We ran PET-MAD-S 1.6+D3(BJ) (machine-learned potential) on CO2 (P42/mnm, No. 136) and found that its lowest optical phonon at the zone centre (negative if imaginary) is 100.0 cm⁻¹.